First-principles data

Q: What does transition-state theory on r²SCAN+rVV10 (no better than guessing on published processes) give for the initial uptake of (2,4-dimethylpentadienyl)(ethylcyclopentadienyl)ruthenium with no inhibitor on bare ruthenium(0001) versus amorphous TiO₂, OH coverage 4.1 nm⁻² (precursor at 10 Pa) (remark: this method missed its lab check on sticking probabilities; first steps on ideal surfaces, not a film's selectivity; one patch of a glass that a learned potential made; this approach missed its lab check on selectivity; uptake on Ru(0001) may be too high; uptake on TiO2 is rough)?
A: The orders of magnitude by which uptake on Ru(0001) is faster than on TiO₂ at 250 °C is 1.7 and the orders of magnitude by which uptake on Ru(0001) is faster than on TiO₂ at 350 °C is 2.2.